DFT results

Crystal; Theory; Remark; log10 of the upper limit to the high-pressure-limit rate constant (s⁻¹) at 200 °C; log10 of the upper limit to the high-pressure-limit rate constant (s⁻¹) at 300 °C; log10 of the upper limit to the high-pressure-limit rate constant (s⁻¹) at 400 °C
gas-phase reaction AuI → Au + I; a collision-limit estimate on ωB97M(2)//PBE0-D3(BJ); not checked against measurements; -10.9; -6.5; -3.4